With r2SCAN, we obtain for ScIn3S6 (R3) a magnetization M of 0.00 μB/atom.
Calculations on Al4As2S3 (Imm2) with r2SCAN+rVV10 yield a bulk modulus of 49 GPa.
With HISS, we obtain for ZnAlAsS (R3m) a computed HISS band gap of 2.69 eV and a computed HISS minimum direct gap minus fundamental gap of 0.00 eV.
Calculations on CuB3S4 (C2/m) with HSE06 yield a computed minimum direct band gap of 2.34 eV.